First-principles data

compound; space group; system; method; result
CuTaS₃; Pnma, orthorhombic; -; AMSET without the carriers' screening of phonons (r2SCAN's bands fitted to HSE06's, with spin-orbit coupling); "mobility of holes at 900 K by AMSET 5 cm²/(V s); peak power factor with holes at 900 K by AMSET 18.2 μW/(cm K²); Seebeck coefficient with 10¹⁹ holes per cm³ at 900 K by AMSET 559 μV/K; peak figure of merit with holes at 900 K for an assumed lattice 1.00; mobility of holes at 900 K by AMSET along the second-best axis 6 cm²/(V s); rate at which polar phonons scatter holes in the pure crystal at 900 K 230.3 per ps"
ilmenite-type CuVO₃; R-3, rhombohedral; temperature: 900, bands: hse06, carriers: holes, doping: 19; AMSET without the carriers' screening of phonons (r2SCAN's bands fitted to HSE06's, with spin-orbit coupling); "mobility of holes at 900 K by AMSET 0.0 cm²/(V s); mobility of holes at 900 K by AMSET along the second-best axis 0.0 cm²/(V s); share of polar phonons in the pure crystal's scattering of holes at 900 K 79 %; rate at which polar phonons scatter holes in the pure crystal at 900 K 485.0 per ps; mobility with 10¹⁹ holes per cm³ at 900 K by AMSET 0.0 cm²/(V s); conductivity with 10¹⁹ holes per cm³ at 900 K by AMSET 1 S/cm"